{"compound": "Ti3O2", "space_group": "R-3c", "method": "DFT (r2SCAN)", "energy of formation [eV per atom]": -2.26}
{"compound": "Ta5N6", "space_group": "P6_3/mcm", "system": "(21-30) facet", "method": "DFT (r2SCAN)", "work function [eV]": 3.78}